DFT results

cubic Mg3NH3 (space group Pm-3m, cubic)
functional: GLLB-SC
harmonic average of the effective mass of holes over crystal directions: 1.272 m0